DFT results

formula	space group	case	functional	remark	total magnetic moment per cell [μB]	maximum site-projected spin moment [μB]
CrAlSe3	Cmc21	neutral native Cr interstitial, 30-atom cell	rVV10	-	24	3.693
Cs2NbSBr5	I4mm	P substituting for S, 1 in 4	GGA-PBEsol	-	1	0.307
VNICl3	-	S substituting for Cl (site 3 of 3) in a sheet, 16.7% S	LAK	doubtful	0.500	0.118
Ba3SrTa2O9	P-3m1	Al atom occupying a Ta lattice site, 1 in 4	r2SCAN+rVV10	-	2	0.592